{"compound": "3C-SiC", "space_group": "F-43m", "system": "C on Si's site next to C on Si's site, 3C polytype, charge +1, Cs symmetry, local vibrational mode: the 4th highest of 5, in a phonon gap", "method": "r2SCAN meta-GGA", "remark": "its lab check passed, but had no case like this", "harmonic wavenumber [cm-1]": 689, "harmonic wavenumber (¹³C in place of ¹²C at both of the defect's C) [cm-1]": 685}
{"compound": "dissociation of adsorbed SiHCl into adsorbed SiH and Cl on Si/Ti-terminated C54 TiSi₂(131) (a < b < c setting)", "method": "RPBE//rev-vdW-DF2", "remark": "not checked against measurements", "reaction energy (each species adsorbed separately) [eV]": -0.66}
{"compound": "hydroxylated wurtzite ZnO(0001) with a bridging OH density of 5.6 × 10¹⁴ cm⁻²", "system": "surface Zn atom (bonded to 4 O; 1.3 Å below the adsorbate-free surface's top heavy atom) beside the adsorbed product of the step O-H* + GaCl3 → O-GaCl2* + HCl, adsorption density 0.92 nm⁻²", "method": "r2SCAN on r2SCAN+rVV10 geometries", "remark": "the slab has an unscreened polarization field; the product may have lower forms", "Bader charge of Zn (ground state) [e]": 1.29, "Bader charge of Zn (with the core hole, counting its charge) [e]": 1.86}
{"compound": "wet-chemical oxidation of the Si-C bond of Si(OSiH₃)(OH)₂-CH₃ (low-k organosilicate cluster model) by aqueous HO₂⁻", "system": "stepwise oxidative pathway, 1 M etchant, 3 added explicit waters", "method": "B3LYP-D4/C-PCM", "remark": "this method missed its lab check", "Gibbs energy rise at 25 °C (between the two points that set ωB97M-V's barrier) [kJ/mol]": 122.7}
{"compound": "[Ti(C₂H₆O₇P₂)(H₂O)₄]+ in aqueous media", "system": "octahedral, doublet, ligand bound by 2 phosphoryl O, protonated at alcohol O and phosphoryl O ×2; ligand, in any protonation state: 1-hydroxyethane-1,1-diphosphonate", "method": "B3LYP-D4/C-PCM with 12 explicit outer waters", "mean bond length from Ti to the ligand's phosphoryl O [Å]": 2.002, "mean bond length from Ti to water [Å]": 2.097, "number of hydrogen bonds donated to the outer waters": 9, "number of hydrogen bonds accepted from the outer waters": 7}
{"compound": "α-cristobalite SiO2(101) with 4.9 single silanols per nm²", "system": "reaction Zn-O-H* + SiH3(NiPr2) → Zn-O-SiH3* + HNiPr2 (next cycle's ligand exchange; following O-H* + ZnMe2 → O-ZnMe* + CH4 and then O-ZnMe* + H2O → O-Zn(OH)* + CH4; the grafted Zn is bonded to one O and one OH of the surface), 1.63 nm² cell", "method": "RPBE//r2SCAN+rVV10", "remark": "r2SCAN+rVV10 missed its lab check on barriers; a barrierless path may exist; a lower path may exist; the reference surface relaxed to a lower form", "activation barrier (from the adsorbed state) [eV]": 0.56, "transition-state energy (relative to the separated reactants) [eV]": 0.68, "reverse barrier (largest rise from a minimum to a saddle) [eV]": 0.59, "overall barrier (largest rise from any state to a later one, desorption included) [eV]": 0.68}
{"compound": "CH2 adsorbed on Mo(110) precovered with 1.1 PhMe per nm²", "system": "slab area 1.75 × 10⁻¹⁴ cm² per cell", "method": "RPBE//rev-vdW-DF2", "remark": "the same calculation in rev-vdW-DF2 missed its lab check on clean surfaces; the clean surface's cell may differ in width", "change in adsorption energy from the clean surface (positive if weaker) [eV]": 0.01}
{"compound": "amorphous 5:1:6 indium-gallium-zinc oxide", "system": "O atom (bonded to 1 In and 3 Zn; 3.26 Å from the defect) at interstitial H (charge -1; as H on metal; nearest metals Zn at 1.6 Å, In at 2.6 Å, Zn at 2.7 Å, Ga at 3.1 Å and Zn at 3.1 Å)", "method": "r2SCAN meta-GGA", "remark": "not checked against measurements; a learned potential made the glass; usually not the lowest form at this charge; includes a lasting rearrangement of the glass; without the cell's charged background, about 0.2 eV higher per unit of positive charge; with the core hole its sign may differ", "initial-state O 1s binding-energy shift (relative to its element's mean in the defect-free film) [eV]": -0.18, "initial-state O 1s binding-energy shift (relative to the same atom without the defect) [eV]": -0.10}